Calculated properties

transfer of one hydrogen atom from H<sub>2</sub>O* to the surface, leaving OH*, on Ru(0001) initially covered with 1.9 Cp rings/nm², 1.59 nm² of surface per periodic cell | rev-vdW-DF2 (remark: this method missed its lab check on clean surfaces' barriers; the clean surface's cell may differ in width) | transition-state energy relative to that on the clean surface, both referenced to the gas phase -0.09 eV
the reaction Rh(hfac)(CO)2* → Rh(CF3C(O)CC(CF3)O)(CO)2* + H* on Rh(211) precovered with 10.1 H per nm², 1.78 nm² cell, hfac: hexafluoroacetylacetonate | r2SCAN+rVV10//rev-vdW-DF2 (remark: the same calculation in rev-vdW-DF2 missed its lab check on clean surfaces' barriers; the barrier may be far too high, as the path may not begin at the reactant's lowest pose; the slab's lower magnetic state isn't used; it binds differently on the clean surface) | transition-state energy relative to that on the clean surface, both referenced to the gas phase 1.02 eV
reaction Al(CH<sub>3</sub>)<sub>2</sub>Cl* → Al(CH<sub>3</sub>)Cl* + CH<sub>3</sub>* on Al/Ni-terminated NiAl(110) precovered with 2.4 acac per nm², 1.64 nm² cell, acac: acetylacetonate | RPBE//rev-vdW-DF2 (remark: the saddle has no imaginary mode on a rigid slab; the clean surface's cell may differ in width) | transition-state energy relative to that on the clean surface, both referenced to the gas phase 1.21 eV
the reaction HCOOH* → COOH* + H* on Ir(211) precovered with 1.6 (MeCp) per nm², 1.82 nm² cell | optB88-vdW//rev-vdW-DF2 (remark: the same calculation in rev-vdW-DF2 missed its lab check on clean surfaces' barriers; the clean surface's cell may differ in width; the clean surface's value is doubtful) | transition-state energy relative to that on the clean surface, both referenced to the gas phase 0.06 eV
dissociation of adsorbed H<sub>2</sub>O<sub>2</sub> into adsorbed OOH and H on PF<sub>3</sub>-precovered Mo(110) (3.6 PF<sub>3</sub> per nm²), 1.12 nm² of surface per periodic cell | RPBE//rev-vdW-DF2 (remark: only an estimate, as no saddle converged; a reactant or product has no intact minimum; the clean surface's value is doubtful) | transition-state energy relative to that on the clean surface, both referenced to the gas phase 0.03 eV
reaction Ru(acac)2(CO)2* → Ru(CH3C(O)CC(CH3)O)(acac)(CO)2* + H* on Al-terminated RuAl(100) precovered with 22.3 Ru per nm², 1.61 nm² cell, acac: acetylacetonate | optB88-vdW//rev-vdW-DF2 (remark: the same calculation in rev-vdW-DF2 missed its lab check on clean surfaces' barriers; the program warned about an electronic state; the search may have missed a lower arrangement of the layer; the clean surface was searched harder than the layer; it binds differently on the clean surface) | transition-state energy relative to that on the clean surface, both referenced to the gas phase -0.93 eV
reaction CH3* → CH2* + H* on Al-terminated γ-TiAl(110) precovered with 10.2 CH3 per nm², 1.37 nm² of surface per periodic cell | r2SCAN+rVV10//rev-vdW-DF2 (remark: the same calculation in rev-vdW-DF2 missed its lab check on clean surfaces' barriers; the layer has a lower arrangement that the search missed; the surface itself rearranges; counts from the reactant's rearranged layer; the top may be too high, as its layer is in a higher form than the reactant's; may include a further rebuilding of the surface; the slab's lower magnetic state isn't used) | transition-state energy relative to that on the clean surface, both referenced to the gas phase -0.13 eV
fragmentation of surface-bound SiH<sub>3</sub>N(CH<sub>3</sub>)<sub>2</sub> into N(CH<sub>3</sub>)<sub>2</sub> and SiH<sub>3</sub> adsorbates on Si-terminated Mo<sub>3</sub>Si(110) after preadsorption of 7.4 × 10¹⁴ Br atoms/cm², 1.35 nm² of surface per periodic cell | r2SCAN+rVV10//rev-vdW-DF2 (remark: the same calculation in rev-vdW-DF2 missed its lab check on clean surfaces' barriers; it binds differently on the clean surface) | transition-state energy relative to that on the clean surface, both referenced to the gas phase 3.65 eV
elementary reaction TiBr<sub>4</sub>* → TiBr<sub>3</sub>* + Br* on the Si-terminated (111) surface of C54-phase TiSi<sub>2</sub> at a preadsorbed I coverage of 5.9 nm⁻², 1.36 nm² of surface per periodic cell | RPBE//rev-vdW-DF2 (remark: the layer has a lower arrangement that the search missed; the layer rearranges into a higher form than its reference, and a lower one may exist; only an estimate, as no saddle converged; it binds differently on the clean surface) | transition-state energy relative to that on the clean surface, both referenced to the gas phase 0.36 eV
reaction SiH3N(CH3)2* → N(CH3)2* + SiH3* on Si-terminated IrSi(011) (axes b < a < c) precovered with 19.1 Ir per nm², 1.57 nm² of surface per periodic cell | optB88-vdW//rev-vdW-DF2 (remark: the same calculation in rev-vdW-DF2 missed its lab check on clean surfaces' barriers; only an estimate, as no saddle converged; a reactant or product has no intact minimum; the clean surface's value is doubtful; further bonds break past the saddle) | transition-state energy relative to that on the clean surface, both referenced to the gas phase -0.23 eV
elementary step Si<sub>3</sub>H<sub>8</sub>* → SiH<sub>3</sub>SiH<sub>2</sub>SiH<sub>2</sub>* + H* on NiSi(111) (Ni/Si termination, CH<sub>2</sub>CHCH<sub>2</sub> precoverage 1.7 nm⁻²), 1.16 nm² of surface per periodic cell | optB88-vdW//rev-vdW-DF2 (remark: the same calculation in rev-vdW-DF2 missed its lab check on clean surfaces' barriers; the saddle has no imaginary mode on a rigid slab; the saddle is mainly another motion than the bond's breaking; it binds differently on the clean surface) | transition-state energy relative to that on the clean surface, both referenced to the gas phase -0.08 eV
reaction Mo((CH3)3CN)2(N(CH3)2)2* → Mo(CH3C(CH2)(CH3)N)((CH3)3CN)(N(CH3)2)2* + H* on Si-terminated tetragonal MoSi2(112) precovered with 4.8 H per nm², 1.65 nm² of surface per periodic cell | rev-vdW-DF2 (remark: this method missed its lab check on clean surfaces' barriers; it binds differently on the clean surface) | transition-state energy relative to that on the clean surface, both referenced to the gas phase 0.15 eV
fragmentation of surface-bound SiH<sub>3</sub>N(CH<sub>3</sub>)<sub>2</sub> into N(CH<sub>3</sub>)<sub>2</sub> and SiH<sub>3</sub> adsorbates on Si-terminated NbSi<sub>2</sub>(10-12) after preadsorption of 6.5 × 10¹⁴ Br atoms/cm², 1.53 nm² of surface per periodic cell | r2SCAN+rVV10//rev-vdW-DF2 (remark: the same calculation in rev-vdW-DF2 missed its lab check on clean surfaces' barriers; the surface itself rearranges; it binds differently on the clean surface) | transition-state energy relative to that on the clean surface, both referenced to the gas phase 3.07 eV
Si<sub>3</sub>H<sub>8</sub>* scission to SiH<sub>3</sub>SiHSiH<sub>3</sub>* + H* on Si-terminated RhSi (011) (MnP structure type, axis convention b < a < c) precovered by 10.1 F nm⁻², 1.58 nm² of surface per periodic cell | r2SCAN+rVV10//rev-vdW-DF2 (remark: the same calculation in rev-vdW-DF2 missed its lab check on clean surfaces' barriers; the layer has a lower arrangement that the search missed; the surface itself rearranges; counts from the reactant's rearranged layer; the top may be too high, as its layer is in a higher form than the reactant's; may include a further rebuilding of the surface; the clean surface was searched harder than the layer; DFT didn't follow the whole path; it binds differently on the clean surface) | transition-state energy relative to that on the clean surface, both referenced to the gas phase -0.64 eV
reaction NiCp(NO)* → Ni(Cp)* + NO* on Ni-terminated δ-Ni2Si(100) (axes b < a < c) precovered with 13.4 Si per nm², 1.05 nm² of surface per periodic cell | rev-vdW-DF2 (remark: this method missed its lab check on clean surfaces' barriers; it binds differently on the clean surface) | transition-state energy relative to that on the clean surface, both referenced to the gas phase 0.18 eV
SiH<sub>2</sub>I<sub>2</sub>* → SiHI<sub>2</sub>* + H* step on PtSi(011) with Si termination, axes b < a < c, and 10.1 F per nm² preadsorbed, 1.58 nm² of surface per periodic cell | RPBE//rev-vdW-DF2 (remark: the layer has a lower arrangement that the search missed; the surface itself rearranges; counts from the reactant's rearranged layer; the top may be too high, as its layer is in a higher form than the reactant's; may include a further rebuilding of the surface; it binds differently on the clean surface) | transition-state energy relative to that on the clean surface, both referenced to the gas phase 0.58 eV
SiHCl<sub>3</sub>(ads) → SiHCl<sub>2</sub>(ads) + Cl(ads) on WSi<sub>2</sub>(112) (tetragonal, Si termination, O precoverage 12.9 nm⁻²), 1.24 nm² of surface per periodic cell | RPBE//rev-vdW-DF2 (remark: the surface itself rearranges; may include a further rebuilding of the surface; the barrier may be too low, as DFT didn't follow the whole path; it binds differently on the clean surface) | transition-state energy relative to that on the clean surface, both referenced to the gas phase 1.04 eV
SiH<sub>3</sub>Cl* → SiH<sub>3</sub>* + Cl* on the Si-terminated CoSi<sub>2</sub>(111) surface with 1.3 iPr-amd/nm² preadsorbed, 1.49 nm² cell, iPr-amd: N,N'-diisopropylacetamidinate | r2SCAN+rVV10//rev-vdW-DF2 (remark: the same calculation in rev-vdW-DF2 missed its lab check on clean surfaces' barriers; the clean surface's cell may differ in width; it binds differently on the clean surface) | transition-state energy relative to that on the clean surface, both referenced to the gas phase -0.10 eV
Si<sub>3</sub>H<sub>8</sub>(ads) → SiH<sub>3</sub>SiHSiH<sub>3</sub>(ads) + H(ads) on iPr-dad-precovered (0.6 nm⁻²) Co/Si-terminated CoSi(100), 1.56 nm² cell, iPr-dad: 1,4-diisopropyl-1,4-diazabutadiene | rev-vdW-DF2 (remark: this method missed its lab check on clean surfaces' barriers; the clean surface's value is doubtful; the clean surface's cell may differ in width) | transition-state energy relative to that on the clean surface, both referenced to the gas phase -0.04 eV